First-principles data

r2SCAN meta-GGA run on Mo (Im-3m), dilute Pt solute finished: solution energy of Pt on the Mo site = 0.35 eV, solution energy of Pt on the Mo site at saturation = 1.05 eV, relaxation volume of Pt on the Mo site = -0.3 Å³